DFT results

compound  space group  system  functional  remark  result
bare non-crystalline InGaZnO$_4$  -  surface Zn atom (bonded to 3 O, and to Cl of the adsorbate; 1.7 Å below the adsorbate-free surface's top heavy atom) beside reacted SiCl4 (split into Cl3Si (on O and Zn) and Cl (on Ga)), coverage 0.86 per nm²  r2SCAN on r2SCAN+rVV10 geometries  one small patch, and a learned potential made the glass; other products may be lower  ground-state Bader charge of Zn 1.28 e; q$_{Bader}$(Zn) with the core hole (hole charge included) 1.86 e
HCO* ⟶ CO* + H* at the Si-terminated (011) facet of PtSi (lattice constants b < a < c)  -  -  RPBE//rev-vdW-DF2  not checked against measurements  reaction energy relative to isolated adsorbed species, without coadsorbate interactions -0.25 eV
CNMe adsorbed on bare Cu(111)  -  coverage 1.14 per nm², intact  vdW-DF2  the same calculation in r2SCAN+rVV10 missed its lab check  adsorption energy, negative when adsorption is favourable -0.69 eV
alpha-Al2O3  R-3c  C on Al's site next to a vacancy of O, charge +3, C1 symmetry, local vibrational mode: the 3rd highest of 3, mostly of atoms other than the defect's C  r2SCAN  -  mode kinetic energy fraction on O at 1.30 Å from the defect's C 0.34; KE(O)/KE(mode) for O at 1.29 Å from defect C (higher ratio of 2 such atoms) 0.33; proportion of the vibrational mode's kinetic energy carried by an O neighbour 1.29 Å away from the C of the defect (lesser share of 2 such neighbours) 0.32
polar o-ZrO$_2$ with 6.25% of the cations replaced by Sc and 1.56% of the O sites left vacant as compensation  -  (111) film at -3% biaxial strain, one quasi-random Zr30Sc2O63 cell, single domain, axis 1 the long one and 3 along the polarization as counted from fluorite  r2SCAN  not checked against measurements  piezoelectric tensor element e33 -2.10 C/m2; piezoelectric tensor element e31 -0.74 C/m2; piezoelectric tensor element e32 -2.11 C/m2; piezoelectric tensor element e15 -0.06 C/m2; piezoelectric tensor element e24 0.82 C/m2
SiClCH2CHCH2 adsorbed on Si-terminated NiSi2(111)  -  -  optB88-vdW//rev-vdW-DF2  the same calculation in rev-vdW-DF2 missed its lab check  energy of formation from CH$_4$(g), SiH$_4$(g), HCl(g) and H$_2$(g) 0.85 eV
the gas-phase dissociative ionization e⁻ + HMe-amd → Me-amd⁺ (rearranged) + H + 2 e⁻  -  parent molecule: N,N'-dimethylacetamidine  PBE0-D3(BJ)//ωB97X-D3(BJ)  -  thermodynamic threshold (T = 0 K) 12.08 eV
gaseous MgCl(OtBu)  -  name: (tert-butoxo)chloromagnesium  ωB97M-V without VV10//ωB97X-D3(BJ)  -  permanent dipole moment 1.81 D
amorphous multicomponent oxide with In, Ga and Zn cations in a mole ratio of 4:2:3  -  Ga atom (bonded to 4 O; 2.31 Å from the defect) at interstitial H (charge -1; as a hydroxyl; nearest metals Ga at 2.3 Å, Zn at 2.5 Å, Zn at 2.5 Å, Zn at 2.5 Å and Ga at 2.6 Å)  r2SCAN  not checked against measurements; a learned potential made the glass; it may ionize in a larger cell; metals trap two of the electrons, and in HSE06 such forms are almost never as stable as charge +1; without the cell's charged background, about 0.2 eV higher per unit of positive charge; with the core hole its sign may differ  Ga 1s XPS binding energy shift (initial-state approximation) referenced to the mean of all Ga sites in the defect-free film -0.14 eV; initial-state ΔBE(Ga 1s) vs. the same atom without the defect 0.20 eV
reaction WCl$_5$* + Al* → WCl$_4$* + AlCl* on the W(110) surface  -  -  RPBE//rev-vdW-DF2  this method puts whole depositions too far uphill  reaction energy relative to isolated adsorbed species, without coadsorbate interactions -0.99 eV
isolated chromium atom on a free-standing hexagonal BN monolayer with a single nitrogen vacancy  -  where it lands from above  r2SCAN+rVV10  this method missed its lab check  out-of-plane position relative to the sheet center plane 1.61 Å
native-oxide model for ruthenium consisting of a disordered RuO$_2$ layer on Ru(0001) with 3.8 OH per square nanometre  -  reaction OH* + H2 → H* + H2O, 1.57 nm² cell  r2SCAN+rVV10  one patch of a glass that a learned potential made  Bader charge of the reacting O atom at the transition state -1.05 e
clean (0001) facet of Ru  -  reaction [C4H10O3P]* + MoCl5 → Cl* + [C4H10O3P]MoCl4* at a full inhibitor layer of butylphosphonic acid (bound by BuPO3H2 → PC4H10O3* + ½ H2; 5.7 per nm²), less one molecule per cell,, 1.57 nm² cell, gas at 10 Pa  transition-state theory on rev-vdW-DF2//r2SCAN+rVV10  not checked against measurements; each molecule is taken to wait as the bound ion; from a constrained structure, not a true saddle; includes a rearrangement of the surface; the reference layer relaxed to a lower form; the top may be a constrained point on the way into the layer; with estimated vibrations  log10 of the probability of reaction per gas-surface collision at 400 °C -2.7
CH$_3$NHCCH$_2$(ads) on Rh(111)  -  -  rev-vdW-DF2  this method missed its lab check  E$_{form}$ (ref. CH$_4$(g), NH$_3$(g), H$_2$(g)) 2.12 eV
interstitial Pd inside the layer in free-standing monolayer 2H-MoS2  -  -  HSE06  the same atoms are lower as another defect; such values missed their lab check  transition level ε(-/0) measured from the VBM 1.92 eV; transition level ε(-/0) measured down from the CBM 0.30 eV; absolute (0/-1) transition level (vacuum level = 0) -4.46 eV
aqueous [In(C3H4N2)2(H2O)4]³⁺  -  octahedral, singlet, ligand bound by 2 ring N, protonated at ring N ×2; ligand, in any protonation state: imidazole  ωB97M-V/SMD//B3LYP-D4 with no outer waters  -  intrinsic atomic orbital partial charge on indium 1.62 e; mean intrinsic atomic orbital charge per imidazole ligand 0.33 e; IAO charge per coordinated H2O (avg.) 0.18 e; IAO charge on the most positive H 0.443 e
gas-phase reaction Sc(SiH3)Cl2 → ScCl2 + SiH3  -  -  a collision-limit estimate on ωB97M(2)//PBE0-D3(BJ)  not checked against measurements  maximum possible log10 k∞ at 200 °C, k∞ in s⁻¹ -7.9; maximum possible log10 k∞ at 300 °C, k∞ in s⁻¹ -3.5; maximum possible log10 k∞ at 400 °C, k∞ in s⁻¹ -0.5
polar orthorhombic (Pca21) ZrO2 with Mg on 3.12% of the cation sites and compensating vacancies on 1.56% of the O sites  -  (001) film at +1% biaxial strain, one quasi-random Zr31MgO63 cell, uniform polarization reversal through the tetragonal structure  r2SCAN+rVV10  -  mean anion displacement relative to the cations 0.518 Å; effective charge of an anion over its travel -1.93 e
Cu vacancy on Al-terminated D513 Cu2Al3(0001)  -  top atoms shifted to the lowest form found in the cut's own cell  r2SCAN  this method missed its lab check on pure metals' adatoms; its lowest form is Al vacancy plus Al on Cu's site; a lower path may exist; this form of the face wouldn't be stable in equilibrium  migration energy barrier 1.61 eV; ΔE$_f$ + ΔE$_m$ for diffusive transport, stoichiometric crystal at 300 °C 2.25 eV; saddle-point energy relative to the unreconstructed defect 1.33 eV
wz-GaN with a cation-site Gd concentration of 33.3%  -  (0001) film at 0% biaxial strain, one quasi-random Ga32Gd16N48 cell, single domain  PBEsol  not checked against measurements  stiffness coefficient C11 217 GPa; stiffness coefficient C12 118 GPa; stiffness coefficient C13 112 GPa; stiffness coefficient C33 210 GPa; stiffness coefficient C44 55 GPa
amorphous multicomponent oxide with In, Ga and Zn cations in a mole ratio of 2:1:1  -  O atom (bonded to 2 In, 1 Ga and 1 Zn; 2.76 Å from the defect) at interstitial H (charge -1; as a hydroxyl; nearest metals In at 2.5 Å, Zn at 2.5 Å, In at 2.6 Å, In at 2.6 Å and Zn at 2.7 Å)  LAK on r2SCAN geometries  such values missed their lab check; a learned potential made the glass; metals trap two of the electrons, and in HSE06 such forms are almost never as stable as charge +1  ¹⁷O QCC (C_Q) 3.97 MHz
Zr–Bi pair (neutral atoms, isolated)  -  lowest electronic state found  scalar-relativistic r2SCAN  -  highest occupied molecular orbital energy at a separation of 0.8 Å -3.71 eV; highest occupied molecular orbital energy at a separation of 0.9 Å -3.62 eV; highest occupied molecular orbital energy at a separation of 1 Å -3.58 eV; highest occupied molecular orbital energy at a separation of 1.1 Å -3.42 eV; highest occupied molecular orbital energy at a separation of 1.2 Å -3.64 eV; highest occupied molecular orbital energy at a separation of 1.3 Å -4.11 eV
WO$_2$F$_4$²⁻ (aq)  -  octahedral, singlet  ωB97M-V/SMD//B3LYP-D4 with no outer waters  -  intrinsic atomic orbital partial charge on tungsten 2.19 e; mean IAO ligand charge ⟨q(F)⟩ -0.65 e; avg. O(oxo) IAO charge -0.80 e
reaction 2 MoO2Cl2(g) + 8 HCOOH(g) → Mo(s) + MoCl4(g) + 8 CO2(g) + 4 H2(g) + 4 H2O(g)  -  -  ωB97M(2) with measured sublimation enthalpies  the same calculation in ωB97M-V missed its lab check  ΔH$_{rxn}$(298 K) -1.24 eV